{"formula": "Sb(OEt)3 adsorbed on bare Cu(111)", "case": "coverage 0.67 per nm², intact", "xc": "rev-vdW-DF2", "remark": "partly dissociated, with a bond stretched by over 18%", "length of the shortest adsorbate-to-surface Sb-Cu bond [Å]": 2.51}